With r2SCAN meta-GGA, we obtain for Y<sub>2</sub>CoGa<sub>8</sub> intermetallic (No. 123) a NN Co–Ga separation of 2.46 Å, a shortest Ga–Ga distance of 2.54 Å and a NN Y–Ga separation of 2.97 Å.
With r2SCAN meta-GGA, we obtain for Ag2 Li1 P1 S4 (No. 82) a NN P–S separation of 2.06 Å, a NN Li–S separation of 2.41 Å and a NN Ag–S separation of 2.53 Å.
Calculations on Hg2NpBr4 (P-1) with r2SCAN+U yield a shortest Hg–Hg distance of 2.81 Å, a NN Hg–Br separation of 2.90 Å and a NN Np–Br separation of 2.93 Å.
With r2SCAN meta-GGA, we obtain for SrTcH<sub>9</sub> (strontium technetium hydride) (No. 194) a NN Tc–H separation of 1.64 Å and a NN Sr–H separation of 2.62 Å.
Calculations on CaY<sub>3</sub>Ir intermetallic (No. 11) with r2SCAN meta-GGA yield a NN Y–Ir separation of 2.85 Å and a NN Ca–Y separation of 3.63 Å.
Calculations on Sc3Mg3In2 (Pm) with r2SCAN meta-GGA yield a NN Sc–In separation of 2.99 Å, a NN Mg–In separation of 3.02 Å, a shortest Mg–Mg distance of 3.06 Å and a NN Sc–Mg separation of 3.07 Å.
With r2SCAN meta-GGA, we obtain for Mo1 Nd2 O14 Te4 (No. 2) a NN Mo–O separation of 1.75 Å, a NN Te–O separation of 1.83 Å and a NN Nd–O separation of 2.28 Å.
Calculations on YAgHfS<sub>4</sub> (yttrium silver hafnium sulfide) (No. 74) with r2SCAN meta-GGA yield a NN Hf–S separation of 2.53 Å, a NN Ag–S separation of 2.54 Å and a NN Y–S separation of 2.71 Å.
With r2SCAN+rVV10, we obtain for Na<sub>3</sub>TbTm<sub>2</sub>Te<sub>6</sub> (sodium terbium thulium telluride) (No. 12) a NN Tm–Te separation of 3.04 Å, a NN Tb–Te separation of 3.08 Å and a NN Na–Te separation of 3.18 Å.
Calculations on TiTaMo intermetallic (No. 8) with r2SCAN meta-GGA yield a shortest Mo–Mo distance of 2.68 Å, a NN Ta–Mo separation of 2.70 Å and a NN Ti–Mo separation of 2.70 Å.
With r2SCAN meta-GGA, we obtain for PtAg3Zn4 (P4/mmm) a NN Pt–Zn separation of 2.65 Å and a NN Ag–Zn separation of 2.75 Å.
Calculations on CaBiMgO4 (Imma) with r2SCAN meta-GGA yield a NN Mg–O separation of 2.14 Å, a NN Bi–O separation of 2.20 Å and a NN Ca–O separation of 2.23 Å.
With r2SCAN meta-GGA, we obtain for Ba1 F4 H2 O2 Te1 (No. 31) a NN H–O separation of 0.98 Å, a NN Te–F separation of 1.97 Å and a NN Ba–F separation of 2.58 Å.
Calculations on RuZn<sub>2</sub>Si (ruthenium zinc silicide) (No. 194) with r2SCAN meta-GGA yield a NN Ru–Si separation of 2.30 Å and a shortest Zn–Zn distance of 2.55 Å.
Calculations on PbErCuS<sub>3</sub> (lead erbium copper sulfide) (No. 63) with r2SCAN meta-GGA yield a NN Cu–S separation of 2.31 Å, a NN Er–S separation of 2.71 Å and a NN Pb–S separation of 3.02 Å.
Calculations on TlAg2SnCl8 (P-1) with r2SCAN+rVV10 yield a NN Sn–Cl separation of 2.46 Å, a NN Ag–Cl separation of 2.56 Å and a NN Tl–Cl separation of 2.69 Å.